DFT results

PBE run on FeV₄TaO₁₂ (#65) (remark: not the ground state) finished: a = 6.505 Å, cell parameter along the b axis = 6.577 Å, c = 8.761 Å, density = 5.604 g cm⁻³, mean distance to the closest neighbouring atom = 1.907 Å